compound & case & method & remark & E$_{barrier}$ for interlayer sliding [meV per unit cell] & activation energy per unit area for layer sliding [meV/Å^2] \\
\hline
2L α-In$_{2}$Se$_{3}$ (tetrahedral sides outward, AbBcA/BaCcB → AbBcA/CbAaC sliding) & -1% equibiaxial strain, bottom-up stacking notation, uppercase anions & LDA & not checked against measurements; a layer's own planes slip at some shifts, so it may keep its form only by symmetry; a change to the β form may be easier than sliding & 23.21 & 1.725 \\